crystal & space group & case & functional & remark & result & experimental value \\
\hline
ZrNbO4 & #123 & +2.4% uniaxial strain along [110] & MACE-MPA-0 (machine-learned potential) & - & energy relative to the unstrained cell 8.760 meV/atom; uniaxial stress, positive in tension 10.52 GPa & - \\
TiMoP & Pmn21 & - & DFT-PBEsol & - & longest distance from Ti to its first shell of neighbours 2.755 Å & - \\
Al2In2As3Sb & #160 & - & SevenNet-0 (machine-learned potential) & - & volume 27.9 Å³/atom & - \\
Hf4Ta3 & Imm2 & at 12 GPa & PET-OMat-S (machine-learned potential) & - & volume 19.0 Å³/atom & - \\
ZnMgSi2N4 & #4 & -1.5% uniaxial strain along [001] & DFT-PBE & - & energy relative to the unstrained cell 1.956 meV/atom; uniaxial stress, positive in tension -3.844 GPa & - \\
cubic BaZrO3 & Pm-3m & +3% biaxial strain in the (001) plane & MACE-MPA-0 (machine-learned potential) & - & energy relative to the unstrained cell 24.99 meV/atom; mean in-plane stress, positive in tension 8.115 GPa & - \\
AlSc3N4 & #166 & - & DFT (LDA) & doubtful: the gap is so narrow that the bands may be crossed or inverted & calculated band gap 0.05 eV & - \\
MoSeTe & #156 & - & PBE0@PBE & - & calculated smallest direct gap 1.928 eV & - \\
MoW2TiS8 & #156 & +3% uniaxial strain along [11-20] & optB88-vdW & - & density of states within about 0.4 eV of the Fermi level 0.140 states/eV per atom; energy relative to the unstrained cell 9.134 meV/atom; uniaxial stress, positive in tension 5.252 GPa & - \\
TaNb2VSe8 & #65 & - & DFT-HSE06 & - & calculated band gap 0.00 eV & - \\
NbTaY2O8 & #5 & - & DFT-PBEsol & - & volume 12.1 Å³/atom & - \\
face-centered cubic metallic silver & - & - & SCAN & - & bulk modulus 112 GPa & bulk modulus 105 GPa (adiabatic) \\
Ge3Si3N8 & #146 & - & DFT-PBEsol & doubtful & hole mass (harmonic mean over directions) 1.488 m_e & - \\
V3B4 & #71 & +1.6% biaxial strain in the (001) plane & DFT-r2SCAN & - & density of states within about 0.2 eV of the Fermi level 0.399 states/eV per atom; energy relative to the unstrained cell 8.782 meV/atom; mean in-plane stress, positive in tension 10.34 GPa & - \\
cubic perovskite barium metatitanate & - & started as Pmmm & DFT-PBEsol & - & energy relative to the Pm-3m structure 0.06 meV/atom & - \\
Co3Pd & #166 & -0.75% biaxial strain in the (0001) plane & WC & - & density of states within about 0.2 eV of the Fermi level 1.148 states/eV per atom; mean Fermi velocity 2.920 10⁵ m/s; spin polarisation near the Fermi level -70.47 %; largest spin moment on one atom 1.801 μB & - \\